Simulation summary

Ge2InSr6 [Immm, orthorhombic] by r²SCAN -> states at the Fermi level 0.37 per eV per atom
Sr5Pt2Au [I4/mcm] by r²SCAN -> states at the Fermi level 0.58 per eV per atom